Simulation summary

formula; symmetry; case; theory; remark; defect formation energy [eV]; expt.
GeSi2N4; Cc; neutral Ge-on-Si antisite (site 2 of 2), 28-atom cell, from the pure elements; LAK; doubtful: it includes the strain energy of another functional's geometry; 2.44; -
BaCd2Sb2; P-3m1; neutral Cd interstitial, 30-atom cell, from the pure elements; GGA-PBEsol; -; 0.97; -
hexagonal-diamond Ge; P63/mmc; neutral Ge vacancy, 48-atom cell, from the pure elements; r²SCAN; -; 2.70; Ge (diamond cubic, Fd-3m): vacancy formation energy 2 eV (approximate, charged vacancies, quenching)
willemite-II Si3N4; I-43d; neutral vacancy on the nitrogen sublattice (V_N), 56-atom cell, N-rich; GGA-PBEsol; -; 5.50; -
Sn5Si; P-3m1; neutral Cu interstitial, 36-atom cell, Sn-rich; PET-OMat-S (machine-learned potential); -; 0.77; -
Ga3ScC3; P6_3/mmc; neutral gallium on the scandium site (Ga_Sc), 56-atom cell, from the pure elements; PET-MAD-S 1.6+D3(BJ) (machine-learned potential); -; 4.78; -
ordered Hf0.5Zr0.25Ti0.25O2; Pm; neutral vacancy on the oxygen sublattice (V_O) (next to 3 Hf and 1 Zr), 24-atom cell, from the pure elements; MACE-MPA-0 (machine-learned potential); -; 5.93; -
ordered Ga0.6Al0.4P; Cm; neutral gallium on the aluminum site (Ga_Al) (site 2 of 2), 30-atom cell, from the pure elements; PET-OMAD-S (machine-learned potential); -; 0.34; -
ordered Cd0.25Zn0.75O; P3m1; neutral vacancy on the oxygen sublattice (V_O) (site 3 of 4), 32-atom cell, from the pure elements; SevenNet-0 (machine-learned potential); -; 2.32; -
ordered AlP0.25As0.25Sb0.5; P1; neutral vacancy on the antimony sublattice (V_Sb) (site 2 of 2), 32-atom cell, from the pure elements; r²SCAN; doubtful: it includes the strain energy of another functional's geometry; 2.89; -
WNb4CN4; P3m1; neutral vacancy on the nitrogen sublattice (V_N) (site 3 of 4), 40-atom cell, from the pure elements; r²SCAN+rVV10; doubtful: it includes the strain energy of another functional's geometry; 3.96; -
Si4C3Ge; P63mc; neutral Si vacancy (site 1 of 2), 32-atom cell, from the pure elements; PET-OMat-S (machine-learned potential); -; 3.79; -
NiRu3; P-6m2; neutral vacancy on the nickel sublattice (V_Ni), under +1% of biaxial strain in the (0001) plane, 36-atom cell, Ru-rich; PET-OMat-S (machine-learned potential); -; 2.01; -
Sn3Se2Te; P-3m1; neutral tin on the tellurium site (Sn_Te), 24-atom cell, from the pure elements; GGA-PBEsol; -; 1.38; -
Hf2CS; R-3m; neutral vacancy on the sulfur sublattice (V_S), 28-atom cell, from the pure elements; GGA-PBE; -; 3.25; -
LiCl; Immm; neutral Cl vacancy, under +1.5% of biaxial strain in the (110) plane, 54-atom cell, Cl-rich; GGA-PBEsol; -; 4.64; -
ordered W0.75Mo0.25Se1.5Te0.5; P-6m2; neutral tungsten on the selenium site (W_Se) (site 1 of 3), 36-atom cell, from the pure elements; GGA-PBE; doubtful: it includes the strain energy of another functional's geometry; 5.57; -
Zn2MgTe3; Imm2; neutral vacancy on the tellurium sublattice (V_Te) (next to 2 Mg and 2 Zn), 30-atom cell, from the pure elements; GGA-PBEsol; -; 3.00; -
ReMo2TaS8; Pmm2; neutral tantalum on the molybdenum site (Ta_Mo) (site 2 of 2), 24-atom cell, from the pure elements; MACE-MPA-0+D3(BJ) (machine-learned potential); -; -0.65; -
RuRhAl2; Pm; neutral Ru vacancy (site 1 of 3), 24-atom cell, from the pure elements; PET-MAD-S 1.6 (machine-learned potential); -; 1.60; -
rock-salt TaC; Fm-3m; neutral H interstitial, 32-atom cell, C-rich; LAK; doubtful: it includes the strain energy of another functional's geometry; 2.47; -
AlGaInAs3; Pm; neutral arsenic on the gallium site (As_Ga) (site 2 of 2), 24-atom cell, from the pure elements; WC; doubtful: it includes the strain energy of another functional's geometry; 1.91; -
ordered Ga0.25Al0.75N; C222; neutral vacancy on the gallium sublattice (V_Ga), under -2.4% of biaxial strain in the (110) plane ({100} on the underlying cubic axes), 32-atom cell, from the pure elements; MACE-MPA-0 (machine-learned potential); -; 6.96; -
Pb3SiC2; -; neutral vacancy on the silicon sublattice (V_Si) in a sheet, 24-atom cell, from the pure elements; GGA-PBEsol; -; 2.21; -